Simulation summary

We ran HSE06 on r2SCAN geometries on a Ga atom (bonded to 5 O; 3.63 Å from the defect) at an O vacancy holding one H (charge -1; as H on metal; the missing O was bonded to 1 In, 1 Ga and 1 Zn; nearest metals Zn at 1.5 Å, Ga at 1.6 Å, In at 2.4 Å, Ga at 3.1 Å and Zn at 3.3 Å) in amorphous In-Ga-Zn oxide (In:Ga:Zn = 1:3:2) (remark: such values missed their lab check; a learned potential made the glass; the structure isn't a minimum in HSE06; metals trap two of the electrons, and in HSE06 such forms are almost never as stable as charge +1) and found that its ⁷¹Ga quadrupole coupling C_Q (eQV_zz/h) is -24.3 MHz.